First-principles data

Crystal	Symmetry	Method	Volume [Å³ per atom]
orthorhombic HfVWSi₆	Fmm2, No. 42	r²SCAN+SOC	14.0